Calculated properties

HSE06 run on cristobalite-like germanium(IV) selenide (I-42d), vanadium-for-Ge substitution finished: distance from the V atom to its nearest neighbour, Se (charge -3) = 2.44 Å, displacement of the V atom from the lattice site (charge -3) = 0.52 Å